Simulation summary

Calculations on SrLaNi3As3O [P4/nmm] with PBEsol yield an intermediate-to-minimum plasma frequency ratio of 11.4.

Calculations on NaLa2Zn5Br2 [R-3m] with r²SCAN yield an intermediate-to-minimum plasma frequency ratio of 9.6.